r2SCAN+U run on Mg3V4(PO4)6 (space group P-1, No. 2) finished: Pugh's ductility index (B/G) = 1.89, longitudinal elastic wave velocity (vl) = 8.04 km s⁻¹, transverse wave speed cT = 4.48 km s⁻¹, mean acoustic wave velocity = 4.99 km s⁻¹, Debye temperature θD = 668 K, minimum lattice thermal conductivity = 1.9 W/(m K)
r2SCAN run on SrPdCuGa intermetallic (space group R3m, No. 160) (remark: metallic, and in good metals electrons carry most of the heat) finished: Pugh's ductility index (B/G) = 2.45, longitudinal elastic wave velocity (vl) = 3.90 km s⁻¹, transverse wave speed cT = 2.00 km s⁻¹, mean acoustic wave velocity = 2.24 km s⁻¹, Debye temperature θD = 240 K, minimum lattice thermal conductivity = 0.57 W/(m K)
r2SCAN run on La2Co2O3Se2 (space group I4/mmm, No. 139) finished: Pugh's ductility index (B/G) = 2.00, longitudinal elastic wave velocity (vl) = 4.78 km s⁻¹, transverse wave speed cT = 2.62 km s⁻¹, mean acoustic wave velocity = 2.92 km s⁻¹, Debye temperature θD = 338 K, minimum lattice thermal conductivity = 0.84 W/(m K)
r2SCAN run on Mg3Zr2Pt2 (space group R-3m) (remark: metallic, and in good metals electrons carry most of the heat) finished: Pugh's ductility index (B/G) = 2.73, longitudinal elastic wave velocity (vl) = 4.38 km s⁻¹, transverse wave speed cT = 2.17 km s⁻¹, mean acoustic wave velocity = 2.44 km s⁻¹, Debye temperature θD = 269 K, minimum lattice thermal conductivity = 0.66 W/(m K)